formula & case & method & remark & initial-state ΔBE(O 1s) vs. the O mean in the defect-free film [eV] & ΔE$_{B}$(O 1s, initial state) with respect to the same site in the defect-free cell [eV] \\
\hline
amorphous In-Ga-O with In:Ga = 1:5 & O atom (bonded to 1 In and 2 Ga; 3.25 Å from the defect) at interstitial H (charge +1; as a hydroxyl; nearest metals Ga at 2.4 Å, Ga at 2.6 Å, Ga at 2.7 Å, In at 2.8 Å and In at 2.9 Å) & r2SCAN & not checked against measurements; a learned potential made the glass; without the cell's charged background, about 0.2 eV higher per unit of positive charge; with the core hole its sign may differ & -0.09 & -0.04 \\
amorphous In-Ga oxide (In:Ga = 1:1) & O atom (bonded to 3 Ga; 2.75 Å from the defect) at an O vacancy holding two H (charge 0; as two H on metals; the missing O was bonded to 3 Ga; nearest metals Ga at 1.6 Å, Ga at 2.1 Å, Ga at 2.4 Å, In at 3.3 Å and Ga at 3.4 Å) & r2SCAN & not checked against measurements; a learned potential made the glass; includes a lasting rearrangement of the glass; with the core hole its sign may differ & 0.43 & -0.06 \\